Computed values

Task: estimate the rVV10 result for In3N2 (space group #166) (remark: without LO-TO splitting).
Answer: top optical phonon 397 cm-1

Q: What does DFT (PBEsol) give for La2Pt2Mg (space group Immm) (remark: without LO-TO splitting)?
A: The top optical phonon is 272 cm-1.